Calculated properties

According to r²SCAN, GeW₂O₆ in No. 63 has a net magnetization of 0.00 μB/atom.

According to GGA-PBEsol, LaFeZn₂Ga₄ in No. 115 has an E_form of -0.29 eV/atom.

At the PBEsol+DMFT at 600 K with a fixed double counting, paramagnetic level, NbV₄Ga₃ in No. 229 (double counting: fixed, bands: pbesol, kelvin: 600) shows a paramagnetic DMFT band gap of 0.0 eV, an effective mass enhancement from dynamical mean-field theory of 1.73, a Sommerfeld coefficient γ per formula unit from DMFT of 50.8 mJ/(mol K²), a largest persistent on-site moment along one axis in the paramagnetic DMFT solution of 0.83 μB and a max. local √⟨m_z²⟩ (DMFT) of 2.11 μB.

According to r²SCAN, the (111) surface of Ni3Se4 in Fd-3m has a vacuum work function of 5.32 eV.

At the r²SCAN level, NiP₂Se₇ in No. 5 shows a D_calc of 4.01 g/cc, an E_compound − E_competing phases of 71 meV per atom and a cohesive energy per atom of 3.01 eV/atom.

According to r²SCAN+rVV10, B2O2S in P-1 has an E_form of -1.85 eV/atom.

At the r²SCAN+U level, Fe₃MoO₆ in No. 33 shows an E_form of -1.73 eV/atom.

At the r²SCAN+rVV10 level, Hg₃Bi₂P₄ in No. 123 shows a D_calc of 8.86 g/cc, an E_compound − E_competing phases of 208 meV per atom, a cohesive energy per atom of 2.18 eV/atom and a total DOS at the Fermi energy of 0.39 per eV per atom.

At the r²SCAN level, Ta₅B₃ in No. 63 shows an atomic volume of 13.0 Å^3/atom.

According to r²SCAN, BaCr₂Te₄ in No. 2 has an atomic volume of 31.9 Å^3/atom.

According to r²SCAN, Ti₃OsIr in No. 99 (nonmagnetic calculation) has a D_calc of 11.65 g/cc, a cohesive energy per atom of 6.64 eV/atom and a total DOS at the Fermi energy of 0.323 per eV per atom.

At the r²SCAN level, LiBe₄H₃(BH₄)₆ in No. 81 shows an atomic volume of 9.1 Å^3/atom.

According to r²SCAN+U, Ti2O3 in Fddd has a G of 89 GPa and a modulus of elasticity of 224 GPa. Experiment gives Ti2O3 (R-3c) a shear modulus of 94.5 GPa.

According to r²SCAN+rVV10, BiGaO₂ in No. 72 has a computed band-gap energy of 0.31 eV.

At the PBEsol+DMFT at 600 K with a fixed double counting, paramagnetic level, Co4Pd in R-3m (double counting: fixed, bands: pbesol, kelvin: 600) shows a paramagnetic DMFT band gap of 0.0 eV, an effective mass enhancement from dynamical mean-field theory of 2.44, a Sommerfeld coefficient γ per formula unit from DMFT of 77.4 mJ/(mol K²), a largest persistent on-site moment along one axis in the paramagnetic DMFT solution of 1.05 μB and a max. local √⟨m_z²⟩ (DMFT) of 1.71 μB.

At the r²SCAN+rVV10 level, ZrV₂S₅ in No. 12 (remark: the magnetic order is undecided) shows a highest magnetic moment on any atom of 1.70 μB, a μ_0M_s of 0.32 T, an absolute DOS spin polarization at EF of 80 % and an E(lowest non-FM order) − E(FM) of 3 meV per magnetic atom.

At the r²SCAN+rVV10 level, AuScTe₃ in No. 166 shows a net magnetization of 0.00 μB/atom.

According to r²SCAN+rVV10, MgHfO₂(OH)₂ in No. 14 has a net magnetization of 0.00 μB/atom.

According to r²SCAN+U, molybdenum(III) oxide in No. 167 (remark: not an altermagnet) has a current spin polarization P (maximized over direction) of 0.00 %, a maximum altermagnetic spin splitting of 0.00 eV and an average altermagnetic spin splitting of 0.000 eV.

At the r²SCAN+D4 level, Zr₂TeBr₂ in No. 194 shows a G of 18 GPa and a modulus of elasticity of 47 GPa.

According to r²SCAN+U, LaCu7O12 in Im-3 has a G of 96 GPa and a modulus of elasticity of 249 GPa.

According to r²SCAN+DMFT at 600 K with a fixed double counting, paramagnetic, Fe₄AlGeSi₄ in No. 123 (double counting: fixed, bands: r2scan, kelvin: 600) has a paramagnetic DMFT band gap of 0.0 eV, an effective mass enhancement from dynamical mean-field theory of 1.17, a Sommerfeld coefficient γ per formula unit from DMFT of 6.0 mJ/(mol K²), a largest persistent on-site moment along one axis in the paramagnetic DMFT solution of 0.07 μB and a max. local √⟨m_z²⟩ (DMFT) of 1.54 μB.

According to r²SCAN, ScNi₄Si₃ in No. 59 has a D_calc of 6.12 g/cc, an E_compound − E_competing phases of 5 meV per atom, a cohesive energy per atom of 5.29 eV/atom and a total DOS at the Fermi energy of 0.30 per eV per atom.

At the r²SCAN level, Ba₂Sm₂Mn₄O₁₁ in No. 3 shows a current spin polarization P (maximized over direction) of 0.00 %, a maximum altermagnetic spin splitting of 0.00 eV, an average altermagnetic spin splitting of 0.000 eV and a stabilization energy of the best altermagnetic state over the best non-altermagnetic state of -4.6 meV per magnetic atom.

According to r²SCAN, Ca3IrO5 in Pmma (remark: the magnetic order is undecided) has a highest magnetic moment on any atom of 0.47 μB, a μ_0M_s of 0.00 T, an absolute DOS spin polarization at EF of 8 % and an E(lowest non-FM order) − E(FM) of 0.0 meV per magnetic atom.

According to GGA-PBEsol, La₂CuIn in No. 225 has a net magnetization of 0.00 μB/atom.

According to r²SCAN+U, Zn₂FeScO₅ in No. 164 has an E(lowest collinear) − E(noncollinear) of 17.1 meV per magnetic atom, an energy gain of noncollinear order at fixed geometry of 20.6 meV per magnetic atom, an energy lowering from the most stable planar or collinear to a non-coplanar spin structure of 0.0 meV per magnetic atom, an energy gain of the lowest magnetic state found (collinear or noncollinear) over the trial's own order of 17.1 meV per magnetic atom, a relative spin angle θ for the closest neighbors that are not collinear of 120 degrees and a net magnetisation per magnetic atom with non-collinear spins allowed of 0.00 μB.

At the r²SCAN level, Mn₂AuS₃ in No. 72 shows a D_calc of 5.16 g/cc and a cohesive energy per atom of 3.78 eV/atom.

At the r²SCAN+rVV10 level, CsNaAu2 in R-3m shows a net magnetization of 0.00 μB/atom.

According to r²SCAN+rVV10, Ge₂SiP₄ in No. 111 has a D_calc of 3.60 g/cc, an E_compound − E_competing phases of 49 meV per atom, a cohesive energy per atom of 3.91 eV/atom and a total DOS at the Fermi energy of 0.01 per eV per atom.

At the HSEsol level, LiGaSiSe₄ in No. 23 shows a computed band-gap energy of 2.76 eV.

According to r²SCAN+rVV10, Nb2Mn3Al in P63/mmc has an E_form of -0.20 eV/atom.